DFT results

crystal, symmetry, theory, ΔE_f [eV atom⁻¹]
triclinic KPt5(CN)11, P1, DFT-r2SCAN, 0.12
tetragonal Li4ZnAl3, P-4m2, DFT-r2SCAN, -0.23
W3P2Se6F6, P321, r²SCAN+rVV10, -1.47
CaLaO(BO3), R3, DFT-r2SCAN, -3.28
monoclinic La2SiBr2, C2/m, r²SCAN+rVV10, -1.59
tetragonal CaYbF4, P4/nmm, DFT-r2SCAN, -4.13
Sr2CdSi2O7, P-421m, DFT-r2SCAN, -2.92
orthorhombic Hf5Si3N, Cmcm, r²SCAN+rVV10, -1.04
cubic LaZrN2, Fd-3m, r²SCAN+rVV10, -1.81
tetragonal Nb2VRu, P4/mmm, DFT-PBE, -0.21
rhombohedral SbIO6, R-3, r²SCAN+rVV10, -0.76
triclinic ordered In0.5Ga0.5S, P-1, r²SCAN+rVV10, -0.66